Q: What does DFT-HSE06 give for ordered Mg0.5Hg0.25Zn0.25S [R3m, No. 160] (R3m ordered phase, 20% dissimilar pairs)?
A: The lattice constant a is 4.006 Å, the lattice constant c is 39.28 Å, the density is 4.040 g/cm³ and the mean distance to the nearest neighbour is 2.427 Å.

Task: estimate the DFT-r2SCAN result for NbWAu8 [P4/m, No. 83] (remark: doubtful: two programs disagree under PBEsol).
Answer: refractive index at 589 nm 3.537, refractive index at 193 nm 1.227 and extinction coefficient at 193 nm 2.142

Task: estimate the r2SCAN+D3(BJ) result for C4H5IN2O [P-1, No. 2] (-1.5% (010) biaxial strain).
Answer: calculated smallest direct gap 3.892 eV

Task: estimate the DFT (LDA) result for Mo3VS8 [Imm2].
Answer: calculated band gap 0.00 eV

Task: estimate the DFT-PBEsol result for NiRu7 [P-6m2, No. 187] ((10-10) biaxial strain, ε_∥ = -1.5%, ε_⊥ = 0).
Answer: reflectance at 589 nm 69.31 %, refractive index at 589 nm 4.964, extinction coefficient at 589 nm 5.397, refractive index at 193 nm 0.797 and extinction coefficient at 193 nm 2.730

Q: What does rev-vdW-DF2 give for Sn3HfS3Se5 [P3m1, No. 156] (+1% (0001) biaxial strain)?
A: The onset of strong absorption (10 per μm) is 1.579 eV, the reflectance at 589 nm is 39.31 %, the refractive index at 589 nm is 3.978, the extinction coefficient at 589 nm is 1.199, the refractive index at 193 nm is 1.402 and the extinction coefficient at 193 nm is 2.377.

Q: What does rev-vdW-DF2 give for CoSCl [C2/m]?
A: The volume is 17.5 Å³/atom.

Q: What does DFT-PBEsol give for Ca2ZnGe [Fm-3m] (on the lattice of Ca2ZnSn)?
A: The shear modulus (Hill average) is 25.80 GPa, the Young's modulus (Hill average) is 59.08 GPa, the elastic constant C11 is 60.97 GPa, the elastic constant C12 is 11.11 GPa, the elastic constant C44 is 26.40 GPa and the Poisson's ratio (Hill average) is 0.145.

Task: estimate the DFT (LDA) result for CH4 (methane) [I-43m, No. 217] (P = 1 GPa).
Answer: volume 7.0 Å³/atom

Task: estimate the WC result for FeCo2Pd [P4/mmm, No. 123] (remark: doubtful: it includes the strain energy of another functional's geometry).
Answer: formation energy 0.04 eV/atom

Q: What does GW (G0W0 from HSE06) give for alpha-cristobalite SiO2 [P41212]?
A: The calculated band gap is 9.27 eV.
In experiments on SiO2 (quartz, P3121), the band gap is 9.0 eV (approximate).

Task: estimate the DFT-HSE06 result for PtAs [P63/mmc].
Answer: lowest optical phonon at the zone centre (negative if imaginary) 30.82 cm⁻¹